We ran r²SCAN+D3(BJ) on Ti₂Hf₃Se₉Te in P3m1 and found that its volume is 24.4 Å³ per atom.